First-principles data

With r2SCAN with HSE06 band edges, we obtain for Ti on Al's site in BeAl2SiN4 (I-42m) (remark: further charges may be stable) an unpaired-spin count for q = +1 of 0.00 and an unpaired-spin count for q = 0 of 1. Calculations on O vacancy in HfTiO4 (I41/a) with r2SCAN with HSE06 band edges (remark: further charges may be stable) yield an unpaired-spin count for q = +2 of 0.00, an unpaired-spin count for q = +1 of 1 and an unpaired-spin count for q = 0 of 0.00. With r2SCAN with HSE06 band edges, we obtain for a hydrogen interstitial defect (H<sub>i</sub>) in rhombohedral Sc<sub>6</sub>WO<sub>12</sub> (R-3) an unpaired-spin count for q = +1 of 0.00, an unpaired-spin count for q = 0 of 1 and an unpaired-spin count for q = -1 of 0.00. With r2SCAN with HSE06 band edges, we obtain for the sodium vacancy (V<sub>Na</sub>) in monoclinic NaPbB<sub>5</sub>O<sub>9</sub> (P2<sub>1</sub>/c) (remark: further charges may be stable) an unpaired-spin count for q = 0 of 1 and an unpaired-spin count for q = -1 of 0.00.